Calculated properties

bare anatase TiO2(101), ordered monolayer of the phosphonic acid C10H6F17O3P (R-PO(OH)2 → RPO3H* + H*, R = 1H,1H,2H,2H-perfluorodecyl, H* on a surface anion), 3.45 molecules per nm², 2 per cell by rev-vdW-DF2 (remark: this kind of calculation missed its lab check; such tilts were far too large) => mean tilt of the tails from the surface normal 25.5 degrees
clean copper (100) surface, ordered monolayer of the phosphonic acid C18H39O3P (R-PO(OH)2 → RPO3H* + ½ H2, R = octadecyl), surface density 4.51 molecules per nm², 2 in each cell by rev-vdW-DF2 (remark: this kind of calculation missed its lab check; such tilts were far too large) => mean tilt of the tails from the surface normal 39 degrees
unmodified TiN (100) surface, ordered monolayer of the carboxylic acid C13H10O2 (R-COOH → RCOO* + ½ H2, R = biphenyl-4-yl), surface density 4.48 molecules per nm², 2 in each cell by rev-vdW-DF2 (remark: this kind of calculation missed its lab check; such tilts were far too large) => mean tilt of the tails from the surface normal 1.5 degrees
clean ruthenium (0001) surface, ordered monolayer of the carboxylic acid C12H24O3 (R-COOH → RCOO* + ½ H2, R = 11-hydroxyundecyl), surface density 4.54 molecules per nm², 2 in each cell by rev-vdW-DF2 (remark: this kind of calculation missed its lab check; such tilts were far too large) => mean tilt of the tails from the surface normal 40.5 degrees
bare α-Al2O3(0001), ordered monolayer of the amine C10H6F17N (R-NH2 → RNH2*, R = 1H,1H,2H,2H-perfluorodecyl), 3.41 molecules per nm², 2 per cell by rev-vdW-DF2 (remark: this kind of calculation missed its lab check; such tilts were far too large) => mean tilt of the tails from the surface normal 38 degrees
clean molybdenum (110) surface, ordered monolayer of the thiol C11H22S (R-SH → RS* + ½ H2, R = undec-10-enyl), surface density 4.09 molecules per nm², 2 in each cell by rev-vdW-DF2 (remark: this kind of calculation missed its lab check; such tilts were far too large) => mean tilt of the tails from the surface normal 44.5 degrees
clean (-111) surface of monoclinic HfO2, ordered monolayer of the thiol C11H24S (R-SH → RS* + H*, R = undecyl, H* on a surface anion), surface density 4.58 molecules per nm², 2 in each cell by rev-vdW-DF2 (remark: this kind of calculation missed its lab check; such tilts were far too large; protons moved, so the layer isn't quite the equation's product) => mean tilt of the tails from the surface normal 41.5 degrees
unmodified Cu2O (111) surface, ordered monolayer of the thiol C11H22S (R-SH → RS* + H*, R = undec-10-enyl, H* on a surface anion), surface density 4.84 molecules per nm², 3 in each cell by rev-vdW-DF2 (remark: this kind of calculation missed its lab check; such tilts were far too large; a non-stoichiometric surface may be more stable; the molecules pull a cation off the surface, and may etch it) => mean tilt of the tails from the surface normal 31 degrees
(111)-oriented silicon passivated with one hydrogen atom on each topmost atom, ordered monolayer of the alkene C13H26 (Si-H* + R-CH=CH2 → Si-CH2CH2R*, R = undecyl), surface density 3.13 molecules per nm², 2 in each cell by rev-vdW-DF2 (remark: this kind of calculation missed its lab check; such tilts were far too large) => mean tilt of the tails from the surface normal 55.5 degrees
clean gold (111) surface, ordered monolayer of the thiol C12H10S (R-SH → RS* + ½ H2, R = biphenyl-4-yl), surface density 3.92 molecules per nm², 2 in each cell by rev-vdW-DF2 (remark: this kind of calculation missed its lab check; without the metal adatoms that real thiolates bind; such tilts were far too large; without the herringbone reconstruction) => mean tilt of the tails from the surface normal 38.5 degrees
clean cobalt (0001) surface, ordered monolayer of the phosphonic acid C6H7O3P (R-PO(OH)2 → RPO3* + H2, R = phenyl), surface density 4.76 molecules per nm², 2 in each cell by rev-vdW-DF2 (remark: this kind of calculation missed its lab check; such tilts were far too large) => mean tilt of the tails from the surface normal 0.5 degrees